Calculated properties

Compound  Space group  System  Functional  Remark  Result
TiTaNb2Co8  P-4m2  neutral Ta-on-Nb antisite defect, 24-atom cell  r²SCAN  -  N(E) within ~0.4 eV of EF 1.085 states/eV per atom; spin polarization ratio near the Fermi energy 1.18 %; cell spin magnetic moment 23.4 μB; maximum local spin moment 1.571 μB
Li5GaS4  P2_1/m  I incorporated on the S sublattice (site 1 of 3), 1 in 16  HSE06  -  a 6.434 Å; unit-cell parameter b 7.841 Å; cell parameter along the c axis 6.910 Å; average bond length at the dopant site (7 nearest neighbors) 2.839 Å; change in average atomic volume 4.264 %
GdAl2Si2  P-3m1  (11-20) surface, 4.2 Å film  r²SCAN  doubtful: it includes the strain energy of another functional's geometry  surface energy per unit area 1.1 J m⁻²
YTaO4  Pmn2_1  (100) slab, 10.6 Å film  r²SCAN+SOC  doubtful: the cells may differ in a second way, such as a distortion that only some of them made, so their differences needn't come from the stated change  ionisation energy 5.9 eV
CsPbAs  Cm  Rb incorporated on the Cs sublattice, 1 in 12  r²SCAN  -  substitutional energy 0.1 eV
Hg2Zn3S4Se  I-4m2  -  HISS+SOC  -  computed smallest valence-to-conduction band gap at the same k-point 2.017 eV; hole effective mass mh* harmonically averaged over directions 0.348 mₑ
ZrMoAl6  P4/mmm  Hf incorporated on the Zr sublattice, 1 in 4  PET-OMAD-S (machine-learned potential)  -  substitutional energy 0.4 eV
CaMgY2  P4mm  neutral Y monovacancy (next to 4 Ca and 8 Y), 32-atom cell, from the pure elements  r²SCAN  -  formation energy E_f 1.9 eV
SrAg2TeS  Cmcm  -  DD-r²SCANH  -  computed band gap 1.6 eV
TaTi2SnSe8  P3m1  neutral Se monovacancy (site 5 of 8), 36-atom cell, from the pure elements  r²SCAN  doubtful: it includes the strain energy of another functional's geometry  formation energy E_f 2.6 eV
Fe6Co5Pd  P-3m1  -  PBEsol+DMFT  -  maximum long-time d-shell magnetic moment in the paramagnetic phase 2.498 μB; largest unscreened (instantaneous) d-shell local moment 2.725 μB
L12 Fe3Ni  Pm-3m  -  PBEsol  -  N(E) within ~0.2 eV of EF 1.448 states/eV per atom; avg. Fermi velocity vF 2.454 10⁵ m/s; spin polarization ratio near the Fermi energy 12.72 %; maximum local spin moment 1.923 μB
ScHfPt6  P4/mmm  neutral Pt vacancy (next to 2 Hf, 8 Pt and 2 Sc), 32-atom cell  PBEsol  -  N(E) within ~0.4 eV of EF 0.405 states/eV per atom
InAl3P3Sb  R3m  (11-20) surface, 6.1 Å film  HSEsol  -  computed band gap 0.7 eV
Rb2KRhF6  Fm-3m  (110) surface, 9.4 Å film  HSE06  -  computed smallest valence-to-conduction band gap at the same k-point 4.269 eV
HMnOCl  Cmc2_1  Fe incorporated on the Mn sublattice, 1 in 8  r²SCAN+rVV10  doubtful: it includes the strain energy of another functional's geometry  substitutional energy 1.6 eV